Relaxed structures from a DFT study of CH2 adsorbed on Ir(111) precovered with 1.9 (MeCp) per nm²

They can include metastable forms and reference structures, such as a clean host or a free molecule. Learned potentials proposed many of the starting structures, and made any amorphous part.

A slab (C19H23Ir150), relaxed in rev-vdW-DF2 with the first 100 atoms held:
192
Lattice="13.643 0 0 -6.8215 11.8152 0 0 0 27.5" pbc="T T F"
Ir 1.364 0.788 6
Ir 4.093 0.788 6
Ir 6.821 0.788 6
Ir 9.55 0.788 6
Ir 12.279 0.788 6
Ir 0 3.151 6
Ir 2.729 3.151 6
Ir 5.457 3.151 6
Ir 8.186 3.151 6
Ir 10.914 3.151 6
Ir -1.364 5.514 6
Ir 1.364 5.514 6
Ir 4.093 5.514 6
Ir 6.822 5.514 6
Ir 9.55 5.514 6
Ir -2.729 7.877 6
Ir 0 7.877 6
Ir 2.729 7.877 6
Ir 5.457 7.877 6
Ir 8.186 7.877 6
Ir -4.093 10.24 6
Ir -1.364 10.24 6
Ir 1.364 10.24 6
Ir 4.093 10.24 6
Ir 6.822 10.24 6
Ir 0 0 8.228
Ir 2.729 0 8.228
Ir 5.457 0 8.228
Ir 8.186 0 8.228
Ir 10.914 0 8.228
Ir -1.364 2.363 8.228
Ir 1.364 2.363 8.228
Ir 4.093 2.363 8.228
Ir 6.822 2.363 8.228
Ir 9.55 2.363 8.228
Ir -2.729 4.726 8.228
Ir 0 4.726 8.228
Ir 2.729 4.726 8.228
Ir 5.457 4.726 8.228
Ir 8.186 4.726 8.228
Ir -4.093 7.089 8.228
Ir -1.364 7.089 8.228
Ir 1.364 7.089 8.228
Ir 4.093 7.089 8.228
Ir 6.821 7.089 8.228
Ir -5.457 9.452 8.228
Ir -2.729 9.452 8.228
Ir 0 9.452 8.228
Ir 2.729 9.452 8.228
Ir 5.457 9.452 8.228
Ir 0 1.575 10.456
Ir 2.729 1.575 10.456
Ir 5.457 1.575 10.456
Ir 8.186 1.575 10.456
Ir 10.914 1.575 10.456
Ir -1.364 3.938 10.456
Ir 1.364 3.938 10.456
Ir 4.093 3.938 10.456
Ir 6.822 3.938 10.456
Ir 9.55 3.938 10.456
Ir -2.729 6.301 10.456
Ir 0 6.301 10.456
Ir 2.729 6.301 10.456
Ir 5.457 6.301 10.456
Ir 8.186 6.301 10.456
Ir -4.093 8.665 10.456
Ir -1.364 8.665 10.456
Ir 1.364 8.665 10.456
Ir 4.093 8.665 10.456
Ir 6.821 8.665 10.456
Ir -5.457 11.027 10.456
Ir -2.729 11.027 10.456
Ir 0 11.027 10.456
Ir 2.729 11.027 10.456
Ir 5.457 11.027 10.456
Ir 1.364 0.788 12.684
Ir 4.093 0.788 12.684
Ir 6.821 0.788 12.684
Ir 9.55 0.788 12.684
Ir 12.279 0.788 12.684
Ir 0 3.151 12.684
Ir 2.729 3.151 12.684
Ir 5.457 3.151 12.684
Ir 8.186 3.151 12.684
Ir 10.914 3.151 12.684
Ir -1.364 5.514 12.684
Ir 1.364 5.514 12.684
Ir 4.093 5.514 12.684
Ir 6.822 5.514 12.684
Ir 9.55 5.514 12.684
Ir -2.729 7.877 12.684
Ir 0 7.877 12.684
Ir 2.729 7.877 12.684
Ir 5.457 7.877 12.684
Ir 8.186 7.877 12.684
Ir -4.093 10.24 12.684
Ir -1.364 10.24 12.684
Ir 1.364 10.24 12.684
Ir 4.093 10.24 12.684
Ir 6.822 10.24 12.684
Ir 2.724 0.001 14.908
Ir 5.452 0.005 14.892
Ir 8.188 0.022 14.909
Ir 10.914 0.013 14.909
Ir 12.27 2.348 14.911
Ir 1.384 2.35 14.915
Ir 4.077 2.365 14.916
Ir 6.831 2.351 14.918
Ir 9.553 2.358 14.912
Ir -2.732 4.733 14.909
Ir 0 4.735 14.897
Ir 2.733 4.729 14.894
Ir 5.465 4.74 14.917
Ir 8.191 4.72 14.896
Ir -4.095 7.092 14.883
Ir -1.366 7.079 14.902
Ir 1.369 7.087 14.898
Ir 4.092 7.089 14.914
Ir 6.808 7.076 14.918
Ir 2.746 9.448 14.92
Ir 5.447 9.438 14.907
Ir -5.465 9.464 14.919
Ir -2.734 9.459 14.893
Ir 0.005 9.45 14.888
Ir -6.809 11.802 14.903
Ir -0.015 1.569 17.045
Ir -1.326 3.899 17.026
Ir -4.087 8.622 17.045
Ir 1.325 8.681 17.049
Ir 5.467 1.581 17.056
Ir 4.093 3.924 17.059
Ir 6.813 3.948 17.055
Ir 1.361 3.953 17.065
Ir 9.554 3.957 17.133
Ir 2.683 6.286 17.125
Ir 8.226 6.294 17.06
Ir -1.354 8.71 17.055
Ir 6.835 8.671 17.055
Ir -2.707 11.013 17.136
Ir -0.012 11.02 17.061
Ir 2.723 11.005 17.05
Ir 5.459 11.019 17.06
Ir -2.724 6.319 17.195
Ir -0.023 6.289 17.204
Ir 2.727 1.607 17.304
Ir 8.155 1.566 17.302
Ir 10.931 1.554 17.291
Ir 5.478 6.279 17.299
Ir 4.087 8.682 17.279
Ir -5.467 11.005 17.288
C -1.381 6.245 18.777
C 9.577 3.419 19.186
C 3.149 6.577 19.179
C -3.188 11.275 19.185
C 3.455 0.94 19.28
C 10.27 1.129 19.328
C 8.379 2.534 19.28
C 10.744 2.486 19.275
C 4.514 5.983 19.274
C 3.372 8.055 19.264
C 4.784 8.323 19.324
C -4.575 10.719 19.273
C -5.523 11.8 19.329
C 8.771 1.15 19.369
C 2.057 1.279 19.369
H -1.391 5.325 19.387
C 5.516 7.016 19.367
H -1.371 7.139 19.421
H 4.242 1.582 19.681
H 11.702 2.808 19.686
H 7.43 2.903 19.679
H 4.67 4.977 19.673
H 2.606 8.72 19.668
H -4.761 9.722 19.676
H 10.824 0.306 19.787
H 9.599 4.323 19.808
H 2.357 6.146 19.804
H 5.217 9.216 19.781
H -2.415 10.813 19.813
H -6.512 11.723 19.784
H 0.527 2.738 19.851
H 7.547 7.596 19.856
H 1.432 10.916 19.856
H 6.934 0.268 20.083
H 2.192 3.315 20.077
H 7.2 5.869 20.081
C 8.021 0.127 20.179
C 1.535 2.438 20.175
C 6.777 6.879 20.178
H 8.296 0.229 21.246
H 1.487 2.151 21.242
H 6.55 7.066 21.244

A slab (C19H23Ir150), relaxed in rev-vdW-DF2 with the first 100 atoms held:
192
Lattice="13.643 0 0 -6.8215 11.8152 0 0 0 27.5" pbc="T T F"
Ir 1.364 0.788 6
Ir 4.093 0.788 6
Ir 6.821 0.788 6
Ir 9.55 0.788 6
Ir 12.279 0.788 6
Ir 0 3.151 6
Ir 2.729 3.151 6
Ir 5.457 3.151 6
Ir 8.186 3.151 6
Ir 10.914 3.151 6
Ir -1.364 5.514 6
Ir 1.364 5.514 6
Ir 4.093 5.514 6
Ir 6.822 5.514 6
Ir 9.55 5.514 6
Ir -2.729 7.877 6
Ir 0 7.877 6
Ir 2.729 7.877 6
Ir 5.457 7.877 6
Ir 8.186 7.877 6
Ir -4.093 10.24 6
Ir -1.364 10.24 6
Ir 1.364 10.24 6
Ir 4.093 10.24 6
Ir 6.822 10.24 6
Ir 0 0 8.228
Ir 2.729 0 8.228
Ir 5.457 0 8.228
Ir 8.186 0 8.228
Ir 10.914 0 8.228
Ir -1.364 2.363 8.228
Ir 1.364 2.363 8.228
Ir 4.093 2.363 8.228
Ir 6.822 2.363 8.228
Ir 9.55 2.363 8.228
Ir -2.729 4.726 8.228
Ir 0 4.726 8.228
Ir 2.729 4.726 8.228
Ir 5.457 4.726 8.228
Ir 8.186 4.726 8.228
Ir -4.093 7.089 8.228
Ir -1.364 7.089 8.228
Ir 1.364 7.089 8.228
Ir 4.093 7.089 8.228
Ir 6.821 7.089 8.228
Ir -5.457 9.452 8.228
Ir -2.729 9.452 8.228
Ir 0 9.452 8.228
Ir 2.729 9.452 8.228
Ir 5.457 9.452 8.228
Ir 0 1.575 10.456
Ir 2.729 1.575 10.456
Ir 5.457 1.575 10.456
Ir 8.186 1.575 10.456
Ir 10.914 1.575 10.456
Ir -1.364 3.938 10.456
Ir 1.364 3.938 10.456
Ir 4.093 3.938 10.456
Ir 6.822 3.938 10.456
Ir 9.55 3.938 10.456
Ir -2.729 6.301 10.456
Ir 0 6.301 10.456
Ir 2.729 6.301 10.456
Ir 5.457 6.301 10.456
Ir 8.186 6.301 10.456
Ir -4.093 8.665 10.456
Ir -1.364 8.665 10.456
Ir 1.364 8.665 10.456
Ir 4.093 8.665 10.456
Ir 6.821 8.665 10.456
Ir -5.457 11.027 10.456
Ir -2.729 11.027 10.456
Ir 0 11.027 10.456
Ir 2.729 11.027 10.456
Ir 5.457 11.027 10.456
Ir 1.364 0.788 12.684
Ir 4.093 0.788 12.684
Ir 6.821 0.788 12.684
Ir 9.55 0.788 12.684
Ir 12.279 0.788 12.684
Ir 0 3.151 12.684
Ir 2.729 3.151 12.684
Ir 5.457 3.151 12.684
Ir 8.186 3.151 12.684
Ir 10.914 3.151 12.684
Ir -1.364 5.514 12.684
Ir 1.364 5.514 12.684
Ir 4.093 5.514 12.684
Ir 6.822 5.514 12.684
Ir 9.55 5.514 12.684
Ir -2.729 7.877 12.684
Ir 0 7.877 12.684
Ir 2.729 7.877 12.684
Ir 5.457 7.877 12.684
Ir 8.186 7.877 12.684
Ir -4.093 10.24 12.684
Ir -1.364 10.24 12.684
Ir 1.364 10.24 12.684
Ir 4.093 10.24 12.684
Ir 6.822 10.24 12.684
Ir 2.726 0.003 14.912
Ir 10.9 0.004 14.907
Ir 1.383 2.35 14.908
Ir -1.355 2.368 14.879
Ir 4.087 2.365 14.934
Ir 6.809 2.377 14.894
Ir 9.546 2.357 14.892
Ir -2.725 4.73 14.897
Ir 0.005 4.74 14.916
Ir 2.734 4.718 14.894
Ir 5.459 4.723 14.915
Ir 8.168 4.709 14.905
Ir -4.089 7.09 14.897
Ir -1.359 7.089 14.909
Ir 1.35 7.079 14.915
Ir 4.108 7.083 14.92
Ir 6.809 7.076 14.9
Ir -0.011 9.44 14.903
Ir 5.458 9.45 14.878
Ir -5.456 9.465 14.908
Ir -2.714 9.457 14.922
Ir 2.722 9.454 14.9
Ir -6.803 11.806 14.911
Ir -1.369 11.812 14.901
Ir 1.372 11.813 14.913
Ir 5.516 1.549 17.036
Ir -0.047 1.587 17.036
Ir 2.719 6.294 17.045
Ir 8.209 6.307 17.035
Ir -4.127 8.645 17.032
Ir 1.384 8.671 17.044
Ir -1.377 3.885 17.054
Ir 1.371 3.941 17.064
Ir 4.073 3.951 17.14
Ir 9.563 3.954 17.066
Ir -2.757 6.282 17.13
Ir 4.096 8.675 17.067
Ir 6.802 8.676 17.063
Ir -2.714 11.029 17.135
Ir -0.025 11.009 17.071
Ir 5.468 10.988 17.061
Ir 8.184 1.559 17.17
Ir 10.933 1.579 17.18
Ir 2.712 1.586 17.273
Ir 6.851 3.916 17.262
Ir 0.019 6.263 17.301
Ir 5.458 6.338 17.298
Ir -1.361 8.663 17.275
Ir -5.499 11.007 17.305
Ir 2.737 10.98 17.346
C 9.561 0.879 18.461
H 2.745 10.351 18.812
C 4.591 4.222 19.188
C -2.282 6.553 19.178
C -3.22 11.3 19.183
C 3.405 0.964 19.261
C 2 1.266 19.316
C 5.971 3.641 19.261
C 6.939 4.702 19.309
C 4.803 5.699 19.286
C -0.912 5.967 19.275
C -2.068 8.031 19.26
C -0.66 8.312 19.323
C -4.602 10.732 19.281
C 6.208 6.006 19.359
C 0.078 7.01 19.371
C -5.579 11.79 19.366
H 9.563 0.952 19.555
H 4.181 1.61 19.668
H 6.166 2.643 19.657
H 7.933 4.599 19.748
H -0.753 4.963 19.675
H 4.043 6.356 19.71
H -2.834 8.688 19.669
H -4.791 9.742 19.703
H 1.583 2.172 19.76
H 3.82 3.791 19.841
H -3.064 6.117 19.813
H 7.792 7.403 19.838
H -0.232 9.212 19.771
H -2.442 10.873 19.831
H 12.882 0.64 19.863
H 2.091 7.624 19.881
H 6.146 8.056 20.04
H 6.321 10.704 20.044
H 1.764 5.879 20.092
C 1.334 6.886 20.189
C 6.767 7.155 20.154
C 6.792 11.69 20.165
H 0.204 0.022 21.236
H 6.791 6.878 21.225
H 1.095 7.063 21.254

A slab (C19H23Ir150), relaxed in rev-vdW-DF2 with the first 100 atoms held:
192
Lattice="13.643 0 0 -6.8215 11.8152 0 0 0 27.5" pbc="T T F"
Ir 1.364 0.788 6
Ir 4.093 0.788 6
Ir 6.821 0.788 6
Ir 9.55 0.788 6
Ir 12.279 0.788 6
Ir 0 3.151 6
Ir 2.729 3.151 6
Ir 5.457 3.151 6
Ir 8.186 3.151 6
Ir 10.914 3.151 6
Ir -1.364 5.514 6
Ir 1.364 5.514 6
Ir 4.093 5.514 6
Ir 6.822 5.514 6
Ir 9.55 5.514 6
Ir -2.729 7.877 6
Ir 0 7.877 6
Ir 2.729 7.877 6
Ir 5.457 7.877 6
Ir 8.186 7.877 6
Ir -4.093 10.24 6
Ir -1.364 10.24 6
Ir 1.364 10.24 6
Ir 4.093 10.24 6
Ir 6.822 10.24 6
Ir 0 0 8.228
Ir 2.729 0 8.228
Ir 5.457 0 8.228
Ir 8.186 0 8.228
Ir 10.914 0 8.228
Ir -1.364 2.363 8.228
Ir 1.364 2.363 8.228
Ir 4.093 2.363 8.228
Ir 6.822 2.363 8.228
Ir 9.55 2.363 8.228
Ir -2.729 4.726 8.228
Ir 0 4.726 8.228
Ir 2.729 4.726 8.228
Ir 5.457 4.726 8.228
Ir 8.186 4.726 8.228
Ir -4.093 7.089 8.228
Ir -1.364 7.089 8.228
Ir 1.364 7.089 8.228
Ir 4.093 7.089 8.228
Ir 6.821 7.089 8.228
Ir -5.457 9.452 8.228
Ir -2.729 9.452 8.228
Ir 0 9.452 8.228
Ir 2.729 9.452 8.228
Ir 5.457 9.452 8.228
Ir 0 1.575 10.456
Ir 2.729 1.575 10.456
Ir 5.457 1.575 10.456
Ir 8.186 1.575 10.456
Ir 10.914 1.575 10.456
Ir -1.364 3.938 10.456
Ir 1.364 3.938 10.456
Ir 4.093 3.938 10.456
Ir 6.822 3.938 10.456
Ir 9.55 3.938 10.456
Ir -2.729 6.301 10.456
Ir 0 6.301 10.456
Ir 2.729 6.301 10.456
Ir 5.457 6.301 10.456
Ir 8.186 6.301 10.456
Ir -4.093 8.665 10.456
Ir -1.364 8.665 10.456
Ir 1.364 8.665 10.456
Ir 4.093 8.665 10.456
Ir 6.821 8.665 10.456
Ir -5.457 11.027 10.456
Ir -2.729 11.027 10.456
Ir 0 11.027 10.456
Ir 2.729 11.027 10.456
Ir 5.457 11.027 10.456
Ir 1.364 0.788 12.684
Ir 4.093 0.788 12.684
Ir 6.821 0.788 12.684
Ir 9.55 0.788 12.684
Ir 12.279 0.788 12.684
Ir 0 3.151 12.684
Ir 2.729 3.151 12.684
Ir 5.457 3.151 12.684
Ir 8.186 3.151 12.684
Ir 10.914 3.151 12.684
Ir -1.364 5.514 12.684
Ir 1.364 5.514 12.684
Ir 4.093 5.514 12.684
Ir 6.822 5.514 12.684
Ir 9.55 5.514 12.684
Ir -2.729 7.877 12.684
Ir 0 7.877 12.684
Ir 2.729 7.877 12.684
Ir 5.457 7.877 12.684
Ir 8.186 7.877 12.684
Ir -4.093 10.24 12.684
Ir -1.364 10.24 12.684
Ir 1.364 10.24 12.684
Ir 4.093 10.24 12.684
Ir 6.822 10.24 12.684
Ir 0.002 0.01 14.906
Ir 2.726 0.017 14.903
Ir 8.181 0.002 14.909
Ir 4.077 2.349 14.92
Ir 12.284 2.348 14.909
Ir 1.362 2.357 14.917
Ir 6.834 2.36 14.907
Ir 9.531 2.358 14.916
Ir -2.728 4.736 14.899
Ir 0.004 4.732 14.915
Ir 2.721 4.72 14.896
Ir 5.452 4.74 14.912
Ir 8.189 4.733 14.896
Ir -1.362 7.08 14.904
Ir 1.363 7.091 14.885
Ir 4.101 7.076 14.913
Ir 6.82 7.088 14.915
Ir 9.542 7.089 14.899
Ir 5.469 9.438 14.907
Ir 8.167 9.448 14.917
Ir -2.732 9.451 14.891
Ir 0 9.466 14.908
Ir 2.727 9.459 14.904
Ir -1.352 11.813 14.897
Ir 4.086 11.806 14.897
Ir 5.442 1.583 17.042
Ir -1.398 3.904 17.027
Ir 6.824 3.928 17.047
Ir 4.062 8.671 17.046
Ir 10.922 1.567 17.052
Ir 4.1 3.945 17.05
Ir 9.55 3.952 17.076
Ir 2.683 6.3 17.069
Ir 8.225 6.281 17.144
Ir 1.358 8.625 17.05
Ir -4.058 8.68 17.051
Ir -1.387 8.707 17.06
Ir -5.446 11.007 17.053
Ir -2.733 11.017 17.06
Ir 5.439 11.022 17.06
Ir 1.37 3.953 17.152
Ir -2.709 6.294 17.197
Ir -0.006 6.307 17.195
Ir 2.747 11.007 17.158
Ir -0.035 1.557 17.264
Ir 2.754 1.58 17.317
Ir 8.191 1.606 17.278
Ir 5.435 6.284 17.27
Ir 6.83 8.686 17.267
Ir -0.018 11.01 17.272
C -1.353 6.258 18.773
C 1.331 3.359 19.202
C 7.731 6.555 19.209
C 2.249 11.3 19.213
C 8.86 0.975 19.26
C 0.561 1.089 19.304
C 2.049 1.078 19.331
C 7.455 1.278 19.312
C 2.517 2.441 19.338
C 0.135 2.463 19.262
C 6.334 6 19.251
C 5.371 7.069 19.307
C 7.527 8.044 19.254
C 6.125 8.355 19.309
C 0.855 10.738 19.26
C -0.111 11.802 19.311
H -1.351 5.345 19.392
H -1.356 7.159 19.41
H -0.023 0.278 19.742
H 9.633 1.628 19.672
H -0.822 2.809 19.657
H 4.098 3.866 19.722
H 6.156 5.005 19.666
H 8.308 8.692 19.659
H 0.676 9.741 19.669
H 2.602 0.252 19.784
H 7.039 2.182 19.761
H 1.322 4.253 19.84
H 4.38 6.983 19.756
H 5.713 9.257 19.762
H -1.104 11.707 19.754
H 4.545 2.17 20.049
C 3.725 2.9 20.106
H 8.826 4.889 20.058
H 9.699 6.433 20.113
H 3.327 9.641 20.09
H 4.231 11.179 20.076
C 8.706 5.973 20.214
C 3.234 10.731 20.215
H 3.444 3.042 21.166
H 8.338 6.142 21.244
H 2.899 10.937 21.25

A slab (C19H23Ir150), relaxed in rev-vdW-DF2 with the first 100 atoms held:
192
Lattice="13.643 0 0 -6.8215 11.8152 0 0 0 27.5" pbc="T T F"
Ir 1.364 0.788 6
Ir 4.093 0.788 6
Ir 6.821 0.788 6
Ir 9.55 0.788 6
Ir 12.279 0.788 6
Ir 0 3.151 6
Ir 2.729 3.151 6
Ir 5.457 3.151 6
Ir 8.186 3.151 6
Ir 10.914 3.151 6
Ir -1.364 5.514 6
Ir 1.364 5.514 6
Ir 4.093 5.514 6
Ir 6.822 5.514 6
Ir 9.55 5.514 6
Ir -2.729 7.877 6
Ir 0 7.877 6
Ir 2.729 7.877 6
Ir 5.457 7.877 6
Ir 8.186 7.877 6
Ir -4.093 10.24 6
Ir -1.364 10.24 6
Ir 1.364 10.24 6
Ir 4.093 10.24 6
Ir 6.822 10.24 6
Ir 0 0 8.228
Ir 2.729 0 8.228
Ir 5.457 0 8.228
Ir 8.186 0 8.228
Ir 10.914 0 8.228
Ir -1.364 2.363 8.228
Ir 1.364 2.363 8.228
Ir 4.093 2.363 8.228
Ir 6.822 2.363 8.228
Ir 9.55 2.363 8.228
Ir -2.729 4.726 8.228
Ir 0 4.726 8.228
Ir 2.729 4.726 8.228
Ir 5.457 4.726 8.228
Ir 8.186 4.726 8.228
Ir -4.093 7.089 8.228
Ir -1.364 7.089 8.228
Ir 1.364 7.089 8.228
Ir 4.093 7.089 8.228
Ir 6.821 7.089 8.228
Ir -5.457 9.452 8.228
Ir -2.729 9.452 8.228
Ir 0 9.452 8.228
Ir 2.729 9.452 8.228
Ir 5.457 9.452 8.228
Ir 0 1.575 10.456
Ir 2.729 1.575 10.456
Ir 5.457 1.575 10.456
Ir 8.186 1.575 10.456
Ir 10.914 1.575 10.456
Ir -1.364 3.938 10.456
Ir 1.364 3.938 10.456
Ir 4.093 3.938 10.456
Ir 6.822 3.938 10.456
Ir 9.55 3.938 10.456
Ir -2.729 6.301 10.456
Ir 0 6.301 10.456
Ir 2.729 6.301 10.456
Ir 5.457 6.301 10.456
Ir 8.186 6.301 10.456
Ir -4.093 8.665 10.456
Ir -1.364 8.665 10.456
Ir 1.364 8.665 10.456
Ir 4.093 8.665 10.456
Ir 6.821 8.665 10.456
Ir -5.457 11.027 10.456
Ir -2.729 11.027 10.456
Ir 0 11.027 10.456
Ir 2.729 11.027 10.456
Ir 5.457 11.027 10.456
Ir 1.364 0.788 12.684
Ir 4.093 0.788 12.684
Ir 6.821 0.788 12.684
Ir 9.55 0.788 12.684
Ir 12.279 0.788 12.684
Ir 0 3.151 12.684
Ir 2.729 3.151 12.684
Ir 5.457 3.151 12.684
Ir 8.186 3.151 12.684
Ir 10.914 3.151 12.684
Ir -1.364 5.514 12.684
Ir 1.364 5.514 12.684
Ir 4.093 5.514 12.684
Ir 6.822 5.514 12.684
Ir 9.55 5.514 12.684
Ir -2.729 7.877 12.684
Ir 0 7.877 12.684
Ir 2.729 7.877 12.684
Ir 5.457 7.877 12.684
Ir 8.186 7.877 12.684
Ir -4.093 10.24 12.684
Ir -1.364 10.24 12.684
Ir 1.364 10.24 12.684
Ir 4.093 10.24 12.684
Ir 6.822 10.24 12.684
Ir 2.724 0.001 14.907
Ir 5.454 0.004 14.892
Ir 8.188 0.021 14.908
Ir 10.914 0.016 14.915
Ir 1.383 2.35 14.916
Ir 12.268 2.347 14.911
Ir 4.076 2.365 14.915
Ir 6.828 2.352 14.914
Ir 9.553 2.358 14.912
Ir -2.731 4.732 14.908
Ir 0 4.734 14.898
Ir 2.731 4.729 14.894
Ir 5.464 4.74 14.914
Ir 8.191 4.721 14.894
Ir -4.095 7.092 14.882
Ir -1.366 7.079 14.902
Ir 1.368 7.088 14.9
Ir 4.092 7.089 14.913
Ir 6.807 7.077 14.917
Ir 2.748 9.447 14.922
Ir 5.447 9.439 14.906
Ir -5.465 9.464 14.919
Ir -2.733 9.459 14.892
Ir 0.005 9.451 14.889
Ir -6.808 11.802 14.904
Ir -0.02 1.567 17.049
Ir -1.329 3.896 17.029
Ir -4.087 8.621 17.044
Ir 5.464 1.582 17.053
Ir 4.091 3.923 17.058
Ir 6.809 3.95 17.05
Ir 1.36 3.952 17.066
Ir 9.552 3.959 17.127
Ir 2.682 6.287 17.125
Ir 8.226 6.295 17.058
Ir -1.353 8.71 17.055
Ir 1.325 8.68 17.051
Ir 6.834 8.671 17.055
Ir -2.704 11.015 17.129
Ir -0.01 11.02 17.067
Ir 2.719 11.005 17.052
Ir 5.461 11.02 17.06
Ir -2.724 6.32 17.194
Ir -0.023 6.287 17.204
Ir 2.723 1.607 17.304
Ir 8.158 1.57 17.273
Ir 10.932 1.552 17.328
Ir 5.477 6.276 17.293
Ir 4.089 8.681 17.281
Ir -5.464 11.004 17.291
C -1.382 6.244 18.777
C 9.53 3.44 19.183
C 3.147 6.576 19.179
C -3.162 11.281 19.181
C 3.468 0.943 19.277
C 8.755 1.176 19.324
C 8.332 2.548 19.259
C 10.699 2.516 19.294
C 4.505 5.967 19.269
C 3.386 8.052 19.267
C 4.803 8.302 19.322
C -4.541 10.711 19.271
C -5.498 11.782 19.331
C 10.251 1.148 19.382
C 2.067 1.269 19.371
H -1.392 5.323 19.386
C 5.519 6.987 19.363
H -1.371 7.138 19.422
H 7.372 2.906 19.635
H 4.252 1.591 19.676
H 11.646 2.851 19.723
H 4.651 4.957 19.66
H 2.628 8.722 19.675
H -4.718 9.711 19.67
H 8.167 0.374 19.777
H 9.535 4.348 19.799
H 2.352 6.152 19.804
H 5.253 9.185 19.779
H -2.38 10.826 19.8
H -6.477 11.69 19.803
H 0.518 2.705 19.858
H 7.557 7.543 19.854
H 3.776 10.904 19.928
H 12.017 0.149 20.119
H 2.175 3.307 20.079
H 7.19 5.82 20.077
C 10.925 0.097 20.219
C 1.532 2.421 20.179
C 6.778 6.835 20.175
H 1.492 2.134 21.247
H 6.553 7.022 21.241
H 10.663 0.253 21.282
